r2SCAN meta-GGA run on Y4MnGa12 intermetallic in Im-3m finished: crystal density = 6.57 g/cm³, formation energy with respect to competing phases = 18 meV per atom, cohesive energy per atom = 3.73 eV atom⁻¹, total density of states (TDOS) at E_F = 0.26 per eV per atom
r2SCAN meta-GGA run on LiLu2AgMg8S12 in Pm finished: phononic thermal conductivity κ_ph parallel to the crystallographic a axis at 300 K from the BTE at the r2SCAN level = 1.17 W/(m·K), r2SCAN lattice thermal conductivity κ_L in the b direction at 300 K from the phonon Boltzmann equation = 1.62 W/(m·K), phonon thermal conductivity along the c axis at 300 K from r2SCAN Boltzmann transport calculations = 0.69 W/(m·K), κ-weighted median phonon MFP (r2SCAN, BTE, 300 K) = 1.9 nm, average LTC at 300 K excluding isotope scattering, from r2SCAN Boltzmann transport calculations = 1.17 W/(m·K), 4ph scattering rate Γ_4ph normalised by the total rate for heat-carrying modes at 300 K (BTE with r2SCAN force constants) = 27.0 %
G₀W₀@r2SCAN run on BaTeF6 in P2_1/m, gap: G0W0 finished: computed lowest direct QP bandgap (G0W0, before subtracting the exciton binding energy) = 8.31 eV
r2SCAN meta-GGA run on lanthanum bismuth bromide LaBiBr6 in P-6 finished: bulk modulus = 18 GPa
DD-r2SCANH with spin-orbit coupling run on lithium copper oxide LiCuO in I4/mmm finished: minimum direct energy gap less the fundamental gap with the dielectric-dependent hybrid DD-r²SCANH = 0.66 eV
r2SCAN meta-GGA run on GaSnAsO6 in P312 finished: E_f = -1.7 eV atom⁻¹
r2SCAN+rVV10 run on Mo8BS16Br3 in R32 finished: cell volume per atom = 20 Å³ per atom
r2SCAN+U run on copper tantalum oxide Cu2Ta4O11 in P2_1/c finished: E_f = -2.7 eV atom⁻¹
r2SCAN meta-GGA run on CsNaCaI3Br in Pnma finished: cell volume per atom = 41 Å³ per atom
r2SCAN meta-GGA run on Ta2Zn3Al14Ge in I4/mmm finished: hyperbolic bandwidth = 0.00 eV, C* = 2, lightness L* = 88, a* (redness/greenness) = 0.00, CIELAB b* = 2, smallest principal value of ħω_p = 1.26 eV
Boltzmann equation in r2SCAN+rVV10 run on Cs2CdGeSe4 in I-42m finished: relative coherence contribution to the lattice thermal conductivity at 300 K (dispersion-corrected r2SCAN) = 8.00 %, ratio of largest to smallest principal lattice thermal conductivity at 300 K from the phonon Boltzmann equation at the r²SCAN level = 2.83, smallest principal value of the lattice thermal conductivity tensor at 300 K from the Boltzmann transport equation with r²SCAN = 0.76 W/(m·K), mean relative phonon linewidth at 300 K (dispersion-corrected r2SCAN) = 2.8 %, isotropic average of the lattice thermal conductivity tensor at 300 K (Boltzmann transport, r2SCAN meta-GGA) = 1.21 W/(m·K)
HSE06 hybrid DFT run on B3 BeS finished: cell volume per atom = 14 Å³ per atom
r2SCAN meta-GGA run on Zr3TiNbBeB9 in P3m1 finished: bulk modulus = 243 GPa
r2SCAN meta-GGA run on Ta3C2H in R3m finished: elastic shear modulus = 121 GPa, E = 317 GPa
Meep, on r2SCAN with the gap of HSE06 run on TmGeO in R-3m finished: extinction ratio of the wire grid at 365 nm = 25.2 dB, 365 nm transmittance as a wire-grid polarizer = 65 %
r2SCAN+rVV10 run on CaCN2 in R-3m finished: net magnetization = 0.0 Bohr magnetons per atom
optB86b-vdW run on tantalum selenide TaSe3 in P2_1/m finished: E_f = -0.6 eV atom⁻¹
HSE06+D3 run on BeB2CN4 in Pmmn finished: directionally averaged lattice thermal conductivity κ_L of the isotopically pure crystal at 300 K from the HSE06 phonon BTE = 75.94 W/(m·K)
r2SCAN meta-GGA run on MgHf2CoNi2Sb3 in Cm finished: net magnetization = 0.0 Bohr magnetons per atom
Boltzmann equation in r2SCAN+U run on normal spinel ZnFe2O4, temperature: 300 (remark: without scattering by spins) finished: average κ_lat (r2SCAN+U, 300 K) = 19.9 W/(m·K), κ_lat along the lowest-conductivity axis (T = 300 K, BTE, r²SCAN+U) = 19.85 W/(m·K), κ_lat anisotropy ratio (max/min) at 300 K from BTE calculations using r2SCAN with a Hubbard U correction = 1.00 [expt.: thermal conductivity 6.28 W/(m K) (normal spinel, 298 K, approximate value)]
r2SCANh run on dolomite-type BaTi(BO3)2 in R-3 finished: net magnetization = 0.0 Bohr magnetons per atom
r2SCAN+rVV10 run on Cs2Au3 intermetallic in R-3m, (0001) surface plane finished: workfunction = 1.7 eV
HSE06 hybrid DFT run on strontium copper oxide SrCu3O4 in Pm-3n finished: largest atom-resolved magnetic moment = 0.67 μ_B, μ_0M = 0.00 T, lowest energy among non-FM spin configurations, referenced to FM = -44 meV per magnetic atom
DFT (PBEsol) run on Li4B3C5 in Pmm2 finished: elastic shear modulus = 134 GPa, E = 318 GPa
r2SCAN+U run on La3NdNi2Ti2O12 in P-1 (remark: 4f levels left out) finished: computed bandgap = 2.4 eV
r2SCAN meta-GGA run on gamma-TeO2(100) surface finished: E_surf = 0.4 J m-2
r2SCAN meta-GGA run on TiOF in P4/mmm finished: crystal density = 4.28 g/cm³, formation energy with respect to competing phases = 0 meV per atom, cohesive energy per atom = 6.17 eV atom⁻¹, total density of states (TDOS) at E_F = 0.38 per eV per atom [expt.: TiOF (rutile, P42/mnm): density 4.22 g/cm³ (X-ray density, X-ray cell)]
r2SCAN meta-GGA run on SiS2 in Fdd2 finished: E_f = -0.7 eV atom⁻¹ [expt.: SiS2 (Ibam): formation enthalpy -250.6 kJ/mol, or -0.8658 eV/atom (298 K)]
r2SCAN+rVV10 run on BeGeN2 in Pmc21 finished: phononic thermal conductivity κ_ph parallel to the crystallographic a axis at 300 K from the BTE at the r2SCAN level = 134.73 W/(m·K), r2SCAN lattice thermal conductivity κ_L in the b direction at 300 K from the phonon Boltzmann equation = 69.71 W/(m·K), phonon thermal conductivity along the c axis at 300 K from r2SCAN Boltzmann transport calculations = 72.57 W/(m·K), κ-weighted median phonon MFP (r2SCAN, BTE, 300 K) = 211.5 nm, average LTC at 300 K excluding isotope scattering, from r2SCAN Boltzmann transport calculations = 116.10 W/(m·K), 4ph scattering rate Γ_4ph normalised by the total rate for heat-carrying modes at 300 K (BTE with r2SCAN force constants) = 1.0 %
r2SCAN meta-GGA run on KMo3S3 in P63/m finished: crystal density = 4.68 g/cm³, formation energy with respect to competing phases = -85 meV per atom, cohesive energy per atom = 4.75 eV atom⁻¹
r2SCAN meta-GGA run on Ru3OsGa4Al4 intermetallic in P4mm finished: elastic shear modulus = 131 GPa, E = 318 GPa
r2SCAN meta-GGA run on copper tungsten oxide Cu2WO4 in I4_1/amd finished: E_f = -1.4 eV atom⁻¹